DFT results

Crystal	Space group	measured	Method	Result
KCd(OCN)3	Pnma	density 2.65 g/cm³	r²SCAN	energy above hull 63 meV/atom; cohesive energy 5.14 eV/atom; density 2.73 g/cm³
MnTi(SO4)3	R3c	-	r²SCAN+U	electron mass (in the ab plane) 6.7 m_e; electron mass (along c) 5.5 m_e
AgNb2F11	Ibam	-	r²SCAN	energy above hull 29 meV/atom; cohesive energy 4.85 eV/atom; density 3.93 g/cm³
RhGa4Al	I4/mcm	-	r²SCAN	elastic constant (C11) 155 GPa; elastic constant (C12) 48.6 GPa; elastic constant (C13) 81.0 GPa; elastic constant (C33) 219 GPa; elastic constant (C44) 15.1 GPa; elastic constant (C66) 51.5 GPa